Computed values

Within r2SCAN, Mg on Ru's site in Ru2Al3 [I4/mmm] (rich limits set by the pure elements or spontaneous vacancies, ignoring other compounds) (remark: not checked against measurements) is found to have a solution energy (Ru-rich, Mg from bulk Mg) of 2.06 eV and a solution energy (Al-rich, Mg from bulk Mg) of 0.14 eV.
Within optB86b-vdW on r²SCAN geometries, Re incorporated on the Al sublattice (Re_Al) in PtAl2 [Fm-3m] (remark: not checked against measurements) is found to have a solution energy (against bulk Re and bulk Al) of 2.86 eV.
A Ti interstitial (Ti_i) in Ta2C [P-3m1] was studied in optB86b-vdW on r²SCAN geometries (remark: not checked against measurements; a lower, disordered structure isn't counted), where its solution energy (against bulk Ti) equals 6.54 eV.
amorphous W2C with one added Li atom (relaxed from the largest voids, mean over sites) was studied in RPBE on r²SCAN geometries (remark: not checked against measurements; a learned potential made the glass; the glass settled further at some sites), where its solution energy (against bulk Li) equals -0.02 eV.
Interstitial O in RuTi [Pm-3m] (most stable site, O next to 2 Ru and 4 Ti, O taken from O2 gas) was studied in r²SCAN+rVV10 on rescaled r²SCAN geometries (remark: not checked against measurements), where its solution energy (without zero-point energy) equals -1.64 eV and its solution energy (with zero-point energy from r2SCAN) equals -1.61 eV.
Within r2SCAN, a single Mo impurity atom in densified SiO2 glass (charge 0, mean over cells' lowest sites) (remark: not checked against measurements; the glass is a bond-switching model) is found to have a solution energy (against bulk Mo) of 4.57 eV and a solution energy (against a free Mo atom) of -1.04 eV.
Re on Ru's site in RuAl [Pm-3m] was studied in RPBE on r²SCAN geometries (remark: not checked against measurements), where its solution energy (against bulk Re and bulk Ru) equals 1.22 eV.
an extra Rh atom in silicon-rich hydrogenated amorphous silicon nitride (SiN:H) with 13% H (charge +3, Fermi level at mid-gap, mean over cells' lowest sites) was studied in r2SCAN (remark: not checked against measurements; the glass is a bond-switching model), where its solution energy (against bulk Rh) equals 4.49 eV and its solution energy (against a free Rh atom) equals -0.91 eV.
Nb incorporated on the Rh sublattice (Nb_Rh) in RhAl [Pm-3m] (rich limits set by the pure elements or spontaneous vacancies, ignoring other compounds) was studied in RPBE on r²SCAN geometries (remark: not checked against measurements), where its solution energy (Rh-rich, Nb from bulk Nb) equals 2.52 eV and its solution energy (Al-rich, Nb from bulk Nb) equals 0.94 eV.
amorphous TaB2 with one added Au atom (relaxed from the largest voids, mean over sites) was studied in r2SCAN (remark: not checked against measurements; a learned potential made the glass), where its solution energy (against bulk Au) equals 2.11 eV.
One triplet O2 molecule in amorphous Si44O66 cell representing SiOₓ at x = 1.5 (at one cell's lowest site, centred 2.82 Å from the nearest atom of the undisturbed glass, closest contact O to O 2.83 Å) was studied in rev-vdW-DF2 on r²SCAN+rVV10 geometries (remark: not checked against measurements; the glass is a bond-switching model; the search can miss sites where the gas takes an electron or reacts), where its solution energy (from the free gas, negative if bound) equals -0.27 eV.
A Cl interstitial (Cl_i) in NbN [P-6m2] (most stable site, Cl takes a site of N and pushes that atom out, Cl next to 6 Nb and 9 N, host N displaced off the lattice sites, Cl taken from HCl with release of H2) was studied in PBEsol on rescaled r²SCAN geometries (remark: not checked against measurements; the small cell strains the interstitial, raising its energy), where its solution energy (without zero-point energy) equals 8.74 eV and its solution energy (with zero-point energy from r2SCAN) equals 8.77 eV.
Bromine trapped by the iridium vacancy in IrAl [Pm-3m] (Br next to 8 Al and 5 Ir, including the vacancy's formation, Br taken from HBr with release of H2, removed Ir referred to the pure element) was studied in RPBE on rescaled r²SCAN geometries (remark: not checked against measurements; the real crystal is probably full of vacancies, unlike this ideal one), where its solution energy (without zero-point energy) equals 6.34 eV and its solution energy (with zero-point energy from r2SCAN) equals 6.34 eV.
Within RPBE on r²SCAN geometries, Rh on Si's site in Ni3Si [Pm-3m] (remark: not checked against measurements) is found to have a solution energy (against bulk Rh and bulk Si) of 2.80 eV.
an extra Ni atom in fluorosilicate glass (SiOF) with 7% F (charge +1, Fermi level at mid-gap, mean over cells' lowest sites) was studied in r2SCAN (remark: not checked against measurements; the glass is a bond-switching model), where its solution energy (against bulk Ni) equals 2.57 eV and its solution energy (against a free Ni atom) equals -2.02 eV.
Within r2SCAN, Mg incorporated on the Hf sublattice (Mg_Hf) in HfC [Fm-3m] (remark: not checked against measurements) is found to have a solution energy (against bulk Mg and bulk Hf) of 4.66 eV.